Simulation summary

r²SCAN gives a (211)-oriented Mg13Al16 surface in I-43m a surface formation energy of 0.80 J/m^2.

derived from HSE06, and from a hydrogen-like model (on r2SCAN's band mass), and from the study of a defect (r2SCAN, against HSE06's band edges) predicts that an interstitial H atom in corundum-type Ga2O3 has a ΔEf(H⁺) for EF at the donor level of hydrogen of 2.86 eV.

r2SCAN+rVV10 gives SrTh5Sb3 in Pm a magnetic moment per atom of 0.03 μB/atom.

a fit to the RPA's screening (on r2SCAN's bands) gives Be3B2N4 in P63mc a range-separation parameter μ of 1.56 Å⁻¹.